PBEsol gives WO3 (Pm-3m) (+2% biaxial strain in the (110) plane) a calculated density of 6.804 g cm⁻³, an avg. NN distance r_NN of 1.917 Å, a distance from tungsten to the closest atom in its first coordination shell of 1.909 Å, a distance from tungsten to the furthest atom in its first coordination sphere of 1.942 Å and a perpendicular strain ε_⊥ along the (110) normal of -1.533 %. In the lab, unstrained WO3 (α) shows a density of 7.29 g/cm³ (theoretical (fully dense) density). rev-vdW-DF2 predicts that an atomically thin sheet of HfS2 (hafnium disulfide) has an IP of 6.6 eV. MACE-MPA-0 (machine-learned potential) gives PtSc2SnO6 (P-6m2, hexagonal) a lowest Γ-point phonon frequency excluding acoustic modes (imaginary reported as negative) of -197.9 cm^-1. HSEsol predicts that CrSi2 (chromium disilicide) (Fm-3m, cubic) has a maximum site-projected spin moment of 3.406 μ_B. MACE-MPA-0 (machine-learned potential) gives SnGeTe2 (R-3m) (+2.4% biaxial strain in the (0001) plane) a V/N of 30 Å³/atom. rev-vdW-DF2 gives hexagonal boron nitride (under uniaxial strain of -2.4% in the [1-100] direction) an average electron effective mass of 0.52 m_e. PET-MAD-S 1.6 (machine-learned potential) gives Zr5Al2C3 (R-3m, rhombohedral) (remark: without LO-TO splitting) an ω_max(Γ) of 610 cm^-1. PBEsol predicts that PbCdS2O6 (Pm, monoclinic) (biaxially strained by +0.75% in the (001) plane) has an average electron effective mass of 1.11 m_e. PW91 predicts that CsKCa2P2 (Pmmm, orthorhombic) (remark: doubtful: it includes the strain energy of another functional's geometry) has a formation energy of -0.6 eV/atom. r2SCAN gives InAl2BP4 (P3m1, trigonal) (under uniaxial strain of +1.5% in the [0001] direction) a lattice parameter a of 3.761 Å, a cell length c of 12.87 Å, a calculated density of 3.196 g cm⁻³, an avg. NN distance r_NN of 2.263 Å, a distance from aluminum to the closest atom in its first coordination shell of 2.339 Å and a distance from aluminum to the furthest atom in its first coordination sphere of 2.406 Å. r2SCAN+rVV10 gives Cs2AgTiF6 (Fm-3m) (on the lattice of Rb2AgTiF6) a maximum site-projected spin moment of 0.906 μ_B. TPSS predicts that TaNbFe4In2 (R-3m, rhombohedral) (biaxially strained by +2.4% in the (0001) plane) (remark: doubtful) has a near-Fermi-level density of states (DOS, window half-width ≈ 0.2 eV) of 0.136 states/eV per atom. PBE gives VTaSiGe (Pmm2, orthorhombic) (under an applied pressure of 16 GPa) a near-Fermi-level density of states (DOS, window half-width ≈ 0.2 eV) of 0.501 states/eV per atom. PBE predicts that LaFe4C4 (P42/nmc) has a lattice parameter a of 4.955 Å and a cell length c of 6.990 Å. PBE+D3(BJ) predicts that MoSSe (P-6m2) (-2.25% biaxial strain in the (0001) plane) has a lattice parameter a of 3.137 Å, a cell length c of 12.49 Å, a calculated density of 6.457 g cm⁻³, an avg. NN distance r_NN of 2.450 Å, a distance from sulfur to the closest atom in its first coordination shell of 2.397 Å and a distance from sulfur to the furthest atom in its first coordination sphere of 2.397 Å. SevenNet-0+D3(BJ) (machine-learned potential) gives HfZr3S2Se6 (Pm, monoclinic) (under uniaxial strain of -3% in the [010] direction) a strain energy E_s of 5.903 meV atom⁻¹ and a uniaxial normal stress (compression negative) of -2.700 GPa. WC predicts that AuO2 (gold dioxide) (Fd-3m, cubic) (remark: doubtful: it includes the strain energy of another functional's geometry) has a formation energy of 0.3 eV/atom. MACE-MPA-0 (machine-learned potential) predicts that GeSi3O8 (Immm, orthorhombic) (biaxially strained by +1.5% in the (001) plane) has a V/N of 9 Å³/atom. PBE gives SbP4TaO10 (Pc) (-0.5% biaxial strain in the (010) plane) (remark: doubtful) an orientationally averaged effective hole mass (harmonic average) of 1.674 m_e. PBE predicts that hexagonal yttrium orthoaluminate (remark: doubtful: it includes the strain energy of another functional's geometry) has a formation energy of -3.3 eV/atom. When YAlO3 (perovskite, Pnma) is measured, the formation enthalpy is -1813.4 kJ/mol, or -3.7589 eV/atom (298 K). SevenNet-l3i5 (machine-learned potential) gives MgTiGeO5 (Amm2, orthorhombic) (biaxially strained by +1.2% in the (010) plane) a V/N of 12 Å³/atom. PBEsol gives VFeC (P3m1, trigonal) (under uniaxial strain of +1.6% in the [0001] direction) a mean strain normal to the load axis of -0.412 %. rev-vdW-DF2 predicts that Ge2As2Te5 (P-3m1, trigonal) (biaxially strained by +2% in the (0001) plane) has a lattice parameter a of 4.232 Å, a cell length c of 16.31 Å, a calculated density of 6.124 g cm⁻³, an avg. NN distance r_NN of 2.939 Å, a distance from germanium to the closest atom in its first coordination shell of 2.982 Å and a distance from germanium to the furthest atom in its first coordination sphere of 3.006 Å. As measured, unstrained Ge2As2Te5 (trigonal, P-3m1) has a = 4.084, c = 17.01 Å and a density of 6.3 g/cm³ (X-ray density). vdW-DF-cx predicts that cubic perovskite potassium nickel trifluoride has a total magnetic moment per atom of 0.0 μB/atom. PW91 gives NbMoN2 (P-3m1, trigonal) (under uniaxial strain of +3% in the [0001] direction) a near-Fermi-level density of states (DOS, window half-width ≈ 0.2 eV) of 0.420 states/eV per atom. PBE gives Mg3CdN (Pm-3m, cubic) a calculated density of 3.971 g cm⁻³, an avg. NN distance r_NN of 2.365 Å, a lattice parameter a of 4.368 Å and a ⟨d_NN⟩ (Mg site, 2-fold coordination) of 2.184 Å. PBE+D3 predicts that In2NP (P3m1) (+0.8% uniaxial strain along [1-100]) has a near-Fermi-level density of states (DOS, window half-width ≈ 0.2 eV) of 0.124 states/eV per atom, a strain energy E_s of 0.301 meV atom⁻¹ and a uniaxial normal stress (compression negative) of 0.629 GPa. r2SCAN predicts that HfTiTaN3 (P-3m1, trigonal) has a calculated density of 11.73 g cm⁻³, an avg. NN distance r_NN of 2.184 Å, a lattice parameter a of 3.113 Å, a cell length c of 15.16 Å and a ⟨d_NN⟩ (Ta site, 6-fold coordination) of 2.198 Å. SevenNet-0 (machine-learned potential) predicts that Cr2VAs2I2 (C2/m, monoclinic) (biaxially strained by -2% in the (001) plane) has a V/N of 23 Å³/atom. LDA gives AsVSe4 (P-6m2, hexagonal) (same cell size and shape as SbVSe4) a total magnetic moment per atom of 0.1 μB/atom. PBEsol predicts that RhCo (R-3m, rhombohedral) (biaxially strained by -3% in the (11-20) plane) has a computed band gap of 0.0 eV. SevenNet-l3i5 (machine-learned potential) gives MgZnO2 (P3m1, trigonal) a formation energy of -2.0 eV/atom.